At the transition-state theory with Eckart tunneling on ωB97M-V//ωB97X-D3(BJ) level, the reaction of SiHCl3 with (CH3)2NNH2 to form SiHCl2NHN(CH3)2 and HCl in the gas phase (remark: this method missed its lab check on rates) shows a log₁₀ of the rate coefficient in cm³ molecule⁻¹ s⁻¹ at 100 °C in the high-pressure limit of -22.2, a log₁₀ of the rate coefficient in cm³ molecule⁻¹ s⁻¹ at 200 °C in the high-pressure limit of -20.8, a log₁₀ of the rate coefficient in cm³ molecule⁻¹ s⁻¹ at 300 °C in the high-pressure limit of -19.8 and a log₁₀ of the rate coefficient in cm³ molecule⁻¹ s⁻¹ at 400 °C in the high-pressure limit of -19.1.

At the transition-state theory on r²SCAN+rVV10 level, the reaction O-H* + Ru(EtCp)(dmpd) → O-Ru(dmpd)* + EtCpH (Ru(EtCp)(dmpd) = (2,4-dimethylpentadienyl)(ethylcyclopentadienyl)ruthenium) on a-SiO2 with an OH site density of 4.1 sites/nm² (1.45 nm² cell, gas at 10 Pa) (remark: this method missed its lab check on sticking probabilities; an approximate top, which may be no true saddle; one patch of a glass that a learned potential made; the saddle may be that of another motion; the slab has a lower form; with estimated vibrations) shows a log10 of the prefactor of the reaction from the adsorbed state in s⁻¹ at 250 °C of 12.7 and a log k (base 10, k in s⁻¹) for the surface reaction from the adsorbed state at 250 °C of -0.7.

According to rev-vdW-DF2, the reaction Ta((CH3)3CNH)(NH2)* + H* → Ta(NH2)* + (CH3)3CNH2* on N-terminated ε-TaN(10-11) has a r(Ta···N) of the scissile bond in the transition structure of 2.56 Å, a forming N-H bond distance at the TS of 1.25 Å, a ν‡ (magnitude of the imaginary frequency, fixed slab) of 1042 1/cm, a net Bader charge of the adsorbate at the transition state of -0.15 e and a zero-point energy correction to the forward activation energy of -0.04 eV.

At the PBEsol on HSE06 geometries level, a C_i center in β-trisilicon tetranitride (charge 0, spin 1, about Cs symmetry, nucleus: Si with 4 N at 1.72 to 1.74 Å, 3.3 Å from the atom with the most spin, mean of 2 alike) (remark: the isotropic part lacks core polarization) shows an A_iso(²⁹Si) of -3.81 MHz and an anisotropic HF interaction constant b for ²⁹Si (defined by A∥ = a + 2b) of -0.48 MHz.